PBEsol run on Ti2GeSi3 [P4/mmm] finished: cell volume per atom = 14 Å^3/atom